The band of the symmetric N-H stretch of weakly hydrogen-bonded NH2 bonded to Si (3 modes per cell) at the reacting site before the step N-H* + Si(nPr)Cl3 → N-Si(nPr)Cl2* + HCl on β-Si3N4(0001) with 6.0 NH2/nm² and 6.0 NH/nm² (lateral cell size 1.5 nm²) was studied in DFT (PBEsol) (remark: not checked against measurements; rough, from few k-points), where its in-plane IR intensity per cell (x + y) equals 730 km/mol.
Within BEEF-vdW on rescaled rev-vdW-DF2 geometries, Si-terminated TaSi2(10-12) with one Ta atom 3.3 Å below the surface replaced by Ag (remark: the same calculation in rev-vdW-DF2 missed its lab check on pure metals) is found to have an energy to replace one tantalum atom with silver using the elemental solids as reservoirs of 3.48 eV and a segregation energy E_seg with respect to the same type of site at a depth of 4.2 Å (negative if this site is favoured) of -0.42 eV.
the gas-phase dissociative electron attachment e⁻ + SeMe(SiH3) → Se(SiH3) + CH3⁻ was studied in r2SCAN-D4//ωB97X-D3(BJ) (remark: not checked against measurements), where its minimum energy thermochemically required for the reaction at 0 K equals 2.58 eV.
Within RPBE//rev-vdW-DF2, AlF* + H* → Al* + HF* on the Rh(111) surface (remark: this method puts whole depositions too far uphill) is found to have a ΔE_rxn (species adsorbed separately) of 2.29 eV.
Within rev-vdW-DF2, AlI3 adsorbed on the Al-terminated θ-CuAl2(001) surface (remark: this method missed its lab check on binding energies; some starts fell apart, so it may be short-lived) is found to have a ΔG_ads (harmonic approximation, 200 °C, 10 Pa) of -0.84 eV, a ΔG_ads (harmonic approximation, 300 °C, 10 Pa) of -0.57 eV and a ΔG_ads (harmonic approximation, 400 °C, 10 Pa) of -0.31 eV.
Within RPBE//r2SCAN+rVV10, the reaction HfCl4* → Hf vacancy + HfCl4(g) at a top Hf atom (originally bonded to 6 F) on amorphous HfF4 (a-HfF4) (lateral cell area of 1.39 nm²) (remark: not checked against measurements; a state may be metastable; one site of one small amorphous model) is found to have a desorption energy of the volatile etch product of -0.55 eV.
A C atom (bonded to 2 H, C and S) of intact adsorbed BuSH on hydroxylated monoclinic HfO2 (-111) facet with 2.3 terminal OH and 2.3 μ-OH groups per nm² (at a coverage of 0.76/nm²) was studied in PBEsol ΔSCF on r2SCAN+rVV10 geometries (remark: not checked against measurements), where its core-level C 1s binding-energy shift (relative to C bonded to 2 H, C and S in gaseous BuSH) equals -0.85 eV.
Within DFT (r2SCAN), cadmium on the germanium site (Cd_Ge) in ordered Ge0.25Si0.75 (space group P-4m2, tetragonal) (atomically ordered alloy) is found to have a number of unpaired electrons per defect of charge 0 of 0.0, a number of unpaired electrons per defect of charge -1 of 1, a number of unpaired electrons per defect of charge -2 of 0.0 and a local magnetic moment on the Cd atom in charge state -1, within its PAW sphere of 0.06 μB.
One impact of a neutral 15 eV Ar atom on pristine Mo(110) (incident along the normal, aimed at a point 0.1 Å from the middle of the widest gap between the top atoms, on a line that passes 1.56 Å from Mo at the top and 1.72 Å from Mo at the top, slab at 0 K) was studied in r2SCAN molecular dynamics (remark: not checked against measurements; one trajectory, not a mean), where its final translational energy E_f of scattered Ar equals 3.12 eV, its percentage of initial kinetic energy retained by the reflected argon equals 20.8 %, its exit angle of the scattered Ar from the surface normal equals 8 deg and its angle between the incoming and outgoing velocity vectors of the reflected argon equals 172 deg.
A Ga atom (bonded to 4 O; 2.70 Å from the defect) at interstitial H (charge -1; as H on metal; nearest metals Ga at 1.7 Å, In at 2.0 Å, Ga at 2.7 Å, In at 3.3 Å and In at 3.3 Å) in amorphous InGaO_x (In/Ga = 1/1) was studied in DFT (r2SCAN) (remark: such values missed their lab check; a learned potential made the glass; usually not the lowest form at this charge; the sign means little, as η is near 1), where its ⁷¹Ga C_Q equals 22.3 MHz and its EFG asymmetry parameter η equals 0.97.
Within r2SCAN+rVV10, a restructured surface of fluorine-containing amorphous Al2O3 following exchange of 1.8 oxygen atoms per nm² for 2 F apiece (lateral cell area of 1.11 nm²) (remark: a rebuilt layer, which a real surface needn't reach; one patch of a glass that a learned potential made) is found to have an avg. Bader partial charge prior to modification, surface Al binding 1 added F of 2.60 e, a ⟨q_Bader⟩ after modification, surface Al coordinated by 1 added F of 2.61 e, an average bond length d_avg of unbroken back bonds to F and O (pre-modification, surface Al that bonds to 1 added F) of 1.827 Å and a modified-surface average length of uncleaved back bonds to fluorine and oxygen, for surface aluminum bound to 1 of the introduced fluorine atoms of 1.811 Å.
Within HSE06 ΔSCF on r2SCAN+rVV10 geometries, a B atom (bonded to 3 Cl, and to O of the surface) of intact adsorbed BCl3 on pristine surface of amorphous InGaZnO4 (at a coverage of 0.86/nm²) (remark: its lab check passed, but had no case like this; one small patch, and a learned potential made the glass; partly dissociated, with a bond stretched by over 18%; at best metastable, as a reacted form is lower) is found to have a B 1s core-electron binding energy (CEBE) from the adsorbate-free substrate's vacuum level on a scale anchored to one measured line of 199.00 eV.
Within DFT (r2SCAN), a Zn atom (bonded to 5 O at 1.99 to 2.17 Å) in amorphous phase of In-Ga-Zn-O with 4:2:3 cation stoichiometry (pristine, quenched model 2) (remark: such values missed their lab check; a learned potential made the glass) is found to have a ⁶⁷Zn C_Q of 16.8 MHz and an EFG asymmetry parameter η of 0.03.
An ordered monolayer of the phosphonic acid C10H6F17O3P (R-PO(OH)2 → RPO3* + H2, R = 1H,1H,2H,2H-perfluorodecyl) on clean tungsten (110) surface (3.54 molecules/nm², 1 per cell) was studied in rev-vdW-DF2, where its no. of gauche bonds in tails equals 0 per cell, its mean number of adsorbate–substrate bonds equals 3 per molecule and its average O(molecule)–W(surface) bond distance equals 2.07 Å.
Within DFT (r2SCAN), B20 CoSi (space group P213) (r2SCAN structure) is found to have a ⟨vF⟩ of 1.78 ×10⁵ m/s.
Within harmonic transition-state theory on optB88-vdW//rev-vdW-DF2, the reaction CH3CH(CH3)NC(CH3)N* → CH3C(CH3)NC(CH3)N* + H* on Cu(111) (remark: the same calculation in rev-vdW-DF2 missed its lab check on barriers) is found to have a base-10 logarithm of the forward reaction rate constant in s⁻¹ at 200 °C of 4.4, a base-10 logarithm of the forward reaction rate constant in s⁻¹ at 300 °C of 6.0, a base-10 logarithm of the forward reaction rate constant in s⁻¹ at 400 °C of 7.1 and a log10 of the site-normalized backward rate constant in s⁻¹ at unit coverages, 300 °C of 7.4.